First-principles data

OH-terminated amorphous SiO2 (4.1 OH nm⁻²), C atom (bonded to 3 H and Al; C-Al 1.96 Å; one of 2 alike) of intact adsorbed AlMe3, θ = 0.69 nm⁻²
functional: PBEsol ΔSCF on r2SCAN+rVV10 geometries
remark: its lab check passed, but had no case like this; one small patch, and a learned potential made the glass; the surface is metastable, as it has a lower form; at best metastable, as a reacted form is lower
C 1s core-level binding energy (CLBE, from the surface's pre-adsorption vacuum level, aligned to one measured peak): 288.17 eV

(2×2)-O/Ru(0001) (0.25 ML, hcp hollow), C atom (in C8H10O2Ru; bonded to O and Ru, and to 3 Ru of the surface; one of 2 alike) of the adsorbed product of the step Ru(dmbd)(CO)3 → Ru(dmbd)(CO)2* + CO* (dmbd = 2,3-dimethylbutadiene), θ = 0.99 nm⁻²
functional: RPBE ΔSCF on r2SCAN+rVV10 geometries
remark: its lab check passed, but had no case like this; the product may have lower forms
EB(C 1s) (EF = 0, calibrated to one experimental line): 285.34 eV

OH-terminated m-HfO2(-111) (terminal OH: 2.3 nm⁻², bridging OH: 2.3 nm⁻²), C atom (in C12H15HfO; bonded to 3 C and Hf; one of 2 alike) of the adsorbed product of the step O-Hf(MeCp)2(OMe)* + H2O → O-Hf(MeCp)2(OH)* + MeOH (earlier: Hf(MeCp)2Me(OMe) binds at O-H and loses Me as CH4), θ = 0.76 nm⁻²
functional: PBEsol ΔSCF on r2SCAN+rVV10 geometries
remark: its lab check passed, but had no case like this; the product may have lower forms
C 1s core-level binding energy (CLBE, from the surface's pre-adsorption vacuum level, aligned to one measured peak): 289.95 eV

Mo(110), with half a layer of O in threefold hollows (2×1), C atom (bonded to 2 O, and to 2 Mo of the surface) of intact adsorbed CO2, coverage 0.89 per nm²
functional: RPBE ΔSCF on r2SCAN+rVV10 geometries
EB(C 1s) (EF = 0, calibrated to one experimental line): 286.01 eV